First-principles data

detailed balance with unit sticking on r2SCAN+rVV10//rev-vdW-DF2 predicts that TiF$_{3}$/Al$_{3}$Ti(110) (Al-terminated) (remark: the same calculation in rev-vdW-DF2 missed its lab check on binding energies; may include the slab's own magnetism) has a log10 of the rate constant for desorption in s⁻¹ at 200 °C of -10.6, a log10 of the rate constant for desorption in s⁻¹ at 300 °C of -5.6 and a log10 of the rate constant for desorption in s⁻¹ at 400 °C of -2.1.
detailed balance with unit sticking on optB88-vdW//rev-vdW-DF2 predicts that cyclo[CH2CH2CH2CH2CH2] adsorbed on Al-terminated γ-TiAl(110) (remark: the same calculation in rev-vdW-DF2 missed its lab check on binding energies) has a log10 of the rate constant for desorption in s⁻¹ at 200 °C of 11.2, a log10 of the rate constant for desorption in s⁻¹ at 300 °C of 11.9 and a log10 of the rate constant for desorption in s⁻¹ at 400 °C of 12.3.
detailed balance with unit sticking on optB88-vdW//rev-vdW-DF2 gives H2O adsorbed on Al/Ir-terminated IrAl(110) (remark: the same calculation in rev-vdW-DF2 missed its lab check on binding energies) a log10 of the rate constant for desorption in s⁻¹ at 200 °C of 9.3, a log10 of the rate constant for desorption in s⁻¹ at 300 °C of 10.3 and a log10 of the rate constant for desorption in s⁻¹ at 400 °C of 10.9.
detailed balance with unit sticking on rev-vdW-DF2 predicts that Al(iPr-amd)Cl2 adsorbed on Al-terminated θ-CuAl2(001) (iPr-amd: N,N'-diisopropylacetamidinate) (remark: this method missed its lab check on binding energies) has a log10 of the rate constant for desorption in s⁻¹ at 200 °C of 8.4, a log10 of the rate constant for desorption in s⁻¹ at 300 °C of 10.7 and a log10 of the rate constant for desorption in s⁻¹ at 400 °C of 12.3.
detailed balance with unit sticking on r2SCAN+rVV10//rev-vdW-DF2 gives AlF adsorbed on the Al/Rh-terminated RhAl(110) surface (remark: the same calculation in rev-vdW-DF2 missed its lab check on binding energies) a log10 of the rate constant for desorption in s⁻¹ at 200 °C of -19.9, a log10 of the rate constant for desorption in s⁻¹ at 300 °C of -13.8 and a log10 of the rate constant for desorption in s⁻¹ at 400 °C of -9.4.
detailed balance with unit sticking on optB88-vdW//rev-vdW-DF2 gives SiCl$_{4}$ adsorbed on the Si-terminated (112) surface of tetragonal WSi$_{2}$ (remark: the same calculation in rev-vdW-DF2 missed its lab check on binding energies) a log10 of the rate constant for desorption in s⁻¹ at 200 °C of 10.8, a log10 of the rate constant for desorption in s⁻¹ at 300 °C of 11.5 and a log10 of the rate constant for desorption in s⁻¹ at 400 °C of 12.0.
detailed balance with unit sticking on optB88-vdW//rev-vdW-DF2 gives adsorbed SiO on Ru(0001) (remark: the same calculation in rev-vdW-DF2 missed its lab check on binding energies) a log10 of the rate constant for desorption in s⁻¹ at 200 °C of -11.5, a log10 of the rate constant for desorption in s⁻¹ at 300 °C of -6.6 and a log10 of the rate constant for desorption in s⁻¹ at 400 °C of -3.3.
detailed balance with unit sticking on optB88-vdW//rev-vdW-DF2 gives adsorbed CuO on Cu(111) (remark: the same calculation in rev-vdW-DF2 missed its lab check on binding energies) a log10 of the rate constant for desorption in s⁻¹ at 200 °C of -25.3, a log10 of the rate constant for desorption in s⁻¹ at 300 °C of -18.0 and a log10 of the rate constant for desorption in s⁻¹ at 400 °C of -13.0.